| compound | symmetry | case | functional | remark | principal ⁶⁹Ga hyperfine value (smallest in size) [MHz] | principal ⁶⁹Ga hyperfine value (middle in size) [MHz] | principal ⁶⁹Ga hyperfine value (largest in size) [MHz] |
|---|---|---|---|---|---|---|---|
| β-Ga2O3 | - | vacant O site neighboring O-site S (Va_{O}–S_{O}), charge +1, spin 1/2, on the O site with 3 Ga at a mean 1.91 Å and the O site with 3 Ga at a mean 1.91 Å, about C1 symmetry, nucleus: Ga with 5 O at 1.90 to 2.02 Å, 3.54 Å from the atom with the most spin | HSE | this charge is never the stable one; the isotropic part lacks core polarization | 95.1 | 95.3 | 115 |
| wurtzite GaN | P63mc | Al on Ga's site next to Mn on Ga's site, charge -1, spin 5/2, about C1 symmetry, nucleus: Ga with 4 N at 1.91 to 1.96 Å, 3.19 Å from the atom with the most spin | HSE | the isotropic part lacks core polarization | 7.66 | 8.38 | 9.84 |